Simulation summary

tetragonal CuAuGa$_4$ (P4/mmm); r2SCAN meta-GGA; maximum phonon frequency 222 cm^-1; average phonon frequency 134 cm^-1; first-moment Debye temperature 257 K; largest phonon band gap 0 cm^-1; vibrational zero-point energy 24.9 meV per atom; c$_V$(298 K) 0.267 J/g·K
orthorhombic Sr$_2$PN$_3$ (Cmce); r2SCAN meta-GGA; maximum phonon frequency 1015 cm^-1; highest Γ-point LO phonon wavenumber 1015 cm^-1; average phonon frequency 398 cm^-1; first-moment Debye temperature 763 K; largest phonon band gap 122 cm^-1; vibrational zero-point energy 74.0 meV per atom
Ti(AsO4)F (C2/c); r2SCAN meta-GGA; maximum phonon frequency 991 cm^-1; highest Γ-point LO phonon wavenumber 990 cm^-1; average phonon frequency 401 cm^-1; first-moment Debye temperature 770 K; largest phonon band gap 201 cm^-1; vibrational zero-point energy 74.6 meV per atom
CdIn4P4S (R3m); r2SCAN+rVV10; maximum phonon frequency 346 cm^-1; highest Γ-point LO phonon wavenumber 345 cm^-1; average phonon frequency 200 cm^-1; first-moment Debye temperature 383 K; largest phonon band gap 36 cm^-1; vibrational zero-point energy 37.1 meV per atom
L12 Fe3Ga (Pm-3m); r2SCAN meta-GGA; maximum phonon frequency 314 cm^-1; average phonon frequency 205 cm^-1; first-moment Debye temperature 394 K; largest phonon band gap 0 cm^-1; vibrational zero-point energy 38.2 meV per atom; c$_V$(298 K) 0.386 J/g·K
tetragonal CsAgO (I4/mmm); r2SCAN+rVV10; maximum phonon frequency 545 cm^-1; highest Γ-point LO phonon wavenumber 545 cm^-1; average phonon frequency 180 cm^-1; first-moment Debye temperature 346 K; largest phonon band gap 162 cm^-1; vibrational zero-point energy 33.5 meV per atom
rhombohedral hafnium chloronitride (R-3m); r2SCAN+rVV10; maximum phonon frequency 751 cm^-1; highest Γ-point LO phonon wavenumber 706 cm^-1; average phonon frequency 313 cm^-1; first-moment Debye temperature 601 K; largest phonon band gap 176 cm^-1; vibrational zero-point energy 58.3 meV per atom
orthorhombic Na$_2$PtSe$_2$ (Cmc2$_1$); r2SCAN meta-GGA; maximum phonon frequency 237 cm^-1; highest Γ-point LO phonon wavenumber 234 cm^-1; average phonon frequency 139 cm^-1; first-moment Debye temperature 266 K; largest phonon band gap 0 cm^-1; vibrational zero-point energy 25.8 meV per atom
tetragonal CrAu$_4$ (I4/m); r2SCAN meta-GGA; maximum phonon frequency 183 cm^-1; average phonon frequency 104 cm^-1; first-moment Debye temperature 199 K; largest phonon band gap 24 cm^-1; vibrational zero-point energy 19.3 meV per atom; c$_V$(298 K) 0.145 J/g·K
hexagonal rubidium manganese tribromide (P6$_3$cm); r2SCAN+U+rVV10; maximum phonon frequency 227 cm^-1; average phonon frequency 97 cm^-1; first-moment Debye temperature 186 K; largest phonon band gap 0 cm^-1; vibrational zero-point energy 18.0 meV per atom; c$_V$(298 K) 0.321 J/g·K
half-Heusler VCoSn (F-43m); r2SCAN meta-GGA; maximum phonon frequency 330 cm^-1; highest Γ-point LO phonon wavenumber 330 cm^-1; average phonon frequency 208 cm^-1; first-moment Debye temperature 398 K; largest phonon band gap 27 cm^-1; vibrational zero-point energy 38.6 meV per atom
trigonal Hf$_6$N (P-31m); r2SCAN meta-GGA; maximum phonon frequency 496 cm^-1; average phonon frequency 171 cm^-1; first-moment Debye temperature 327 K; largest phonon band gap 292 cm^-1; vibrational zero-point energy 31.7 meV per atom; c$_V$(298 K) 0.149 J/g·K
monoclinic KVP$_2$S$_7$ (C2); r2SCAN meta-GGA; maximum phonon frequency 629 cm^-1; highest Γ-point LO phonon wavenumber 623 cm^-1; average phonon frequency 251 cm^-1; first-moment Debye temperature 481 K; largest phonon band gap 67 cm^-1; vibrational zero-point energy 46.7 meV per atom
tetragonal Mg$_2$ZnN$_2$ (I4/mmm); r2SCAN meta-GGA; maximum phonon frequency 823 cm^-1; highest Γ-point LO phonon wavenumber 823 cm^-1; average phonon frequency 351 cm^-1; first-moment Debye temperature 673 K; largest phonon band gap 101 cm^-1; vibrational zero-point energy 65.3 meV per atom
tetragonal Eu$_2$MnSi$_2$O$_7$ (P-42$_1$m); r2SCAN+U (remark: may be too low, without LO-TO splitting); maximum phonon frequency 1035 cm^-1
tetragonal TaVO$_4$ (I4$_1$md); r2SCAN+U; maximum phonon frequency 853 cm^-1; average phonon frequency 375 cm^-1; first-moment Debye temperature 719 K; largest phonon band gap 14 cm^-1; vibrational zero-point energy 69.7 meV per atom; c$_V$(298 K) 0.380 J/g·K
rhombohedral BaAlF$_6$ (R-3m); r2SCAN meta-GGA (remark: may be too low, without LO-TO splitting); maximum phonon frequency 588 cm^-1
orthorhombic Sr$_3$As$_4$ (Fdd2); r2SCAN+rVV10; maximum phonon frequency 239 cm^-1; highest Γ-point LO phonon wavenumber 239 cm^-1; average phonon frequency 126 cm^-1; first-moment Debye temperature 243 K; largest phonon band gap 37 cm^-1; vibrational zero-point energy 23.5 meV per atom
cubic ZrAuIn (F-43m); r2SCAN meta-GGA; maximum phonon frequency 201 cm^-1; highest Γ-point LO phonon wavenumber 185 cm^-1; average phonon frequency 136 cm^-1; first-moment Debye temperature 262 K; largest phonon band gap 14 cm^-1; vibrational zero-point energy 25.4 meV per atom
TiSn2O4 (P42/mbc); r2SCAN meta-GGA; maximum phonon frequency 654 cm^-1; average phonon frequency 306 cm^-1; first-moment Debye temperature 587 K; largest phonon band gap 0 cm^-1; vibrational zero-point energy 56.9 meV per atom; c$_V$(298 K) 0.404 J/g·K
Ag(NO3)2 (P21/c); r2SCAN+rVV10 (remark: may be too low, without LO-TO splitting); maximum phonon frequency 1526 cm^-1
trigonal Sr$_3$SeS$_2$ (P-3m1); r2SCAN+rVV10; maximum phonon frequency 280 cm^-1; highest Γ-point LO phonon wavenumber 280 cm^-1; average phonon frequency 148 cm^-1; first-moment Debye temperature 285 K; largest phonon band gap 0 cm^-1; vibrational zero-point energy 27.6 meV per atom
rhombohedral PbMgF$_6$ (R-3); r2SCAN meta-GGA; maximum phonon frequency 607 cm^-1; highest Γ-point LO phonon wavenumber 607 cm^-1; average phonon frequency 275 cm^-1; first-moment Debye temperature 528 K; largest phonon band gap 71 cm^-1; vibrational zero-point energy 51.2 meV per atom
tetragonal Zr$_5$TaSi$_4$ (P4/m); r2SCAN meta-GGA; maximum phonon frequency 419 cm^-1; average phonon frequency 231 cm^-1; first-moment Debye temperature 443 K; largest phonon band gap 69 cm^-1; vibrational zero-point energy 43.0 meV per atom; c$_V$(298 K) 0.297 J/g·K